Computed values

single Ta adatom at a close-packed step on the Pt(100) surface by transition-state theory on r2SCAN+rVV10 (remark: this method missed its lab check on barriers; the adatom is metastable, as it's lower once it enters or rearranges the surface; the program warned about an electronic state) => step-down hop rate per path at 25 °C 6.2e-28 s⁻¹, step-down hop rate per path at 100 °C 5.9e-20 s⁻¹, step-down hop rate per path at 250 °C 7.2e-11 s⁻¹, step-down hop rate per path at 400 °C 7.9e-06 s⁻¹
single Mg adatom at a type-A step edge (square microfacet) of Rh(111) by transition-state theory on RPBE with PBEsol's prefactor (remark: the same calculation in r2SCAN+rVV10 missed its lab check on barriers) => step-down hop rate per path at 25 °C 410000 s⁻¹, step-down hop rate per path at 100 °C 9.1e+06 s⁻¹, step-down hop rate per path at 250 °C 3.1e+08 s⁻¹, step-down hop rate per path at 400 °C 2.2e+09 s⁻¹